{"formula": "clean (0001) surface of ruthenium", "case": "C atom (in C6H18N3Si; bonded to 3 H and N; C-N 1.45 Å) of reacted SiH(NMe2)3 (split into C6H18N3Si (on Ru) and H (on Ru)), at a coverage of 0.99/nm²", "xc": "r²SCAN ΔSCF on r²SCAN+rVV10 geometries", "remark": "not checked against measurements; other products may be lower", "initial-state part of the C 1s shift (relative to C bonded to 3 H and N in gaseous SiH(NMe2)3, after adding the adsorbate-free surface's work function) [eV]": 1.18}
{"formula": "bare RuAl(110) surface", "case": "C atom (bonded to 3 H and C) of intact adsorbed EtSH, at a coverage of 1.00/nm²", "xc": "r²SCAN ΔSCF on r²SCAN+rVV10 geometries", "remark": "not checked against measurements; at best metastable, as a reacted form is lower", "initial-state part of the C 1s shift (relative to C bonded to 3 H and C in gaseous EtSH, after adding the adsorbate-free surface's work function) [eV]": 1.08}
{"formula": "bare GaN(10-10) surface", "case": "C atom (in C5H7O2; bonded to O and 2 C; one of 2 alike) of reacted acetylacetone (enol) (split into C5H7O2 (on Ga) and H (on N)), at a coverage of 1.01/nm²", "xc": "r²SCAN ΔSCF on r²SCAN+rVV10 geometries", "remark": "not checked against measurements; other products may be lower", "initial-state part of the C 1s shift (relative to C bonded to O and 2 C in gaseous Hacac, 1.31, 1.38 and 1.49 Å from its heavy neighbours) [eV]": 0.71}
{"formula": "NiSi(010) (clean surface, Pnma indexing, b = shortest axis)", "case": "C atom (bonded to 3 H and Si; one of 3 alike) of intact adsorbed SiHMe3, at a coverage of 0.89/nm²", "xc": "r²SCAN ΔSCF on r²SCAN+rVV10 geometries", "remark": "not checked against measurements; the thin slab distorts; the surface is metastable, as it has a lower form", "initial-state part of the C 1s shift (relative to C bonded to 3 H and Si in gaseous SiHMe3, after adding the adsorbate-free surface's work function) [eV]": 0.87}
{"formula": "clean (111) surface of aluminum", "case": "C atom (bonded to 3 H and C) of intact adsorbed EtOH, at a coverage of 0.91/nm²", "xc": "r²SCAN ΔSCF on r²SCAN+rVV10 geometries", "remark": "not checked against measurements", "initial-state part of the C 1s shift (relative to C bonded to 3 H and C in gaseous EtOH, after adding the adsorbate-free surface's work function) [eV]": 1.39}
{"formula": "bare TiN(100) surface", "case": "C atom (bonded to 3 H and C) of intact adsorbed butanal, at a coverage of 0.86/nm²", "xc": "r²SCAN ΔSCF on r²SCAN+rVV10 geometries", "remark": "not checked against measurements", "initial-state part of the C 1s shift (relative to C bonded to 3 H and C in gaseous butanal, after adding the adsorbate-free surface's work function) [eV]": -0.54}
{"formula": "clean (111) surface of copper", "case": "C atom (bonded to 3 H and P; one of 3 alike) of intact adsorbed PMe3, at a coverage of 1.14/nm²", "xc": "r²SCAN ΔSCF on r²SCAN+rVV10 geometries", "remark": "not checked against measurements", "initial-state part of the C 1s shift (relative to C bonded to 3 H and P in gaseous PMe3, after adding the adsorbate-free surface's work function) [eV]": 1.57}
{"formula": "clean (111) surface of iridium", "case": "C atom (bonded to 3 C and Ru; one of 2 alike) of intact adsorbed Ru(EtCp)2, at a coverage of 0.98/nm²", "xc": "r²SCAN ΔSCF on r²SCAN+rVV10 geometries", "remark": "not checked against measurements; partly dissociated, with a bond stretched by over 18%; at best metastable, as a reacted form is lower", "initial-state part of the C 1s shift (relative to C bonded to 3 C and Ru in gaseous Ru(EtCp)2, after adding the adsorbate-free surface's work function) [eV]": 2.37}
{"formula": "bare InP(110) surface", "case": "C atom (bonded to H and 2 C) of intact adsorbed acetylacetone (enol), at a coverage of 0.68/nm²", "xc": "r²SCAN ΔSCF on r²SCAN+rVV10 geometries", "remark": "not checked against measurements", "initial-state part of the C 1s shift (relative to C bonded to H and 2 C in gaseous Hacac) [eV]": 1.36}
{"formula": "bare Ge(100), with buckled dimers (p(2×2))", "case": "C atom (bonded to 3 H and O) of intact adsorbed MeOH, coverage 0.78 per nm²", "xc": "r²SCAN ΔSCF on r²SCAN+rVV10 geometries", "remark": "not checked against measurements", "initial-state part of the C 1s shift (relative to C bonded to 3 H and O in gaseous MeOH) [eV]": 1.57}
{"formula": "clean surface of InGaZnO4 in the amorphous phase", "case": "C atom (in C2H3O2; bonded to 2 O and C) of reacted acetic acid (split into C2H3O2 (on In and Zn) and H (on O)), at a coverage of 0.86/nm²", "xc": "r²SCAN ΔSCF on r²SCAN+rVV10 geometries", "remark": "not checked against measurements; one small patch, and a learned potential made the glass; other products may be lower", "initial-state C 1s CLS vs. C with 2 O and one C as nearest neighbors in AcOH vapor [eV]": 1.47}
{"formula": "Al2O3(0001) (α phase, clean surface)", "case": "C atom (bonded to O and Co; one of 2 alike) of intact adsorbed CoCp(CO)2, at a coverage of 0.73/nm²", "xc": "r²SCAN ΔSCF on r²SCAN+rVV10 geometries", "remark": "not checked against measurements", "initial-state part of the C 1s shift (relative to C bonded to O and Co in gaseous CoCp(CO)2) [eV]": 1.77}
{"formula": "bare GaAs(110) surface", "case": "C atom (bonded to 3 H and O) of intact adsorbed MeOH, at a coverage of 0.74/nm²", "xc": "r²SCAN ΔSCF on r²SCAN+rVV10 geometries", "remark": "not checked against measurements", "initial-state part of the C 1s shift (relative to C bonded to 3 H and O in gaseous MeOH) [eV]": 1.41}
{"formula": "beta-gallium oxide", "case": "germanium–carbon defect pair (Ge(Ga)–C(O)), charge -1, on the O site with 4 Ga at 1.87 to 2.07 Å and the Ga site with 4 O at 1.84 to 1.87 Å, atom: C with 1 Ge at 1.82 Å and 3 Ga at 1.95 to 1.98 Å, part of the defect", "xc": "r²SCAN ΔSCF", "remark": "such values missed their lab check", "initial-state contribution to the C 1s core-level shift relative to interstitial C in charge state +4 [eV]": -9.95}
{"formula": "clean (110) surface of molybdenum", "case": "C atom (bonded to 3 H and Si; one of 3 alike) of intact adsorbed SiMe3(OEt), at a coverage of 0.89/nm²", "xc": "r²SCAN ΔSCF on r²SCAN+rVV10 geometries", "remark": "not checked against measurements", "initial-state part of the C 1s shift (relative to C bonded to 3 H and Si in gaseous SiMe3(OEt), after adding the adsorbate-free surface's work function) [eV]": 1.65}
{"formula": "bare Ta(110)", "case": "C atom (in C8H10O2Ru; bonded to 3 C and Ru; one of 2 alike) of the adsorbed product of the step Ru(dmbd)(CO)3 → Ru(dmbd)(CO)2* + CO* (dmbd = 2,3-dimethylbutadiene), coverage 0.81 per nm²", "xc": "r²SCAN ΔSCF on r²SCAN+rVV10 geometries", "remark": "not checked against measurements; the product may have lower forms", "initial-state part of the C 1s shift (relative to C bonded to 3 C and Ru in gaseous Ru(dmbd)(CO)3, after adding the adsorbate-free surface's work function) [eV]": 0.69}
{"formula": "α-cristobalite SiO2(101) surface with 4.9 single silanol groups per nm²", "case": "C atom (in C8H12HfNO2; bonded to H and 2 O) of the adsorbed product of the step O-Hf(C5H5)(NMe2)2* + HCOOH → O-Hf(C5H5)(NMe2)(O2CH)* + HNMe2 (earlier: HfCp(NMe2)3 binds at O-H and loses NMe2 as HNMe2), at a coverage of 0.61/nm²", "xc": "r²SCAN ΔSCF on r²SCAN+rVV10 geometries", "remark": "not checked against measurements; the product may have lower forms", "initial-state part of the C 1s shift (relative to C bonded to H and 2 O in gaseous HCOOH) [eV]": 0.48}
{"formula": "SiO2 on 4H-SiC(0001) and (000-1) (model 4)", "case": "C atom (bonded to 3 Si at 1.79 to 1.80 Å; 2.0 Å from the defect's centre; 3.1 Å into the 4H-SiC from the interface at the C face (000-1) of 4H-SiC) at a Si vacancy (charge -2; spin moment 2 μB; 3.9 Å into the 4H-SiC from the interface at the C face (000-1) of 4H-SiC) in a stack", "xc": "PBEsol ΔSCF on HSE06 geometries", "remark": "atoms' shifts narrowly missed their lab check; one small model of the interface", "initial-state (IS) core-level shift ΔE_IS of C 1s, with the mean binding energy inside defect-free 4H-SiC taken as zero [eV]": -1.65, "final-state (FS) part of the carbon 1s photoemission line shift from the interior average of the 4H-SiC in the absence of the defect [eV]": -0.61}
{"formula": "CoSi2(111) without adsorbates, its outer trilayer consisting of one Co plane between two Si planes", "case": "C atom (bonded to 3 H and Si; one of 3 alike) of intact adsorbed SiMe3(OMe), at a coverage of 0.91/nm²", "xc": "r²SCAN ΔSCF on r²SCAN+rVV10 geometries", "remark": "not checked against measurements", "initial-state part of the C 1s shift (relative to C bonded to 3 H and Si in gaseous SiMe3(OMe), after adding the adsorbate-free surface's work function) [eV]": 1.52}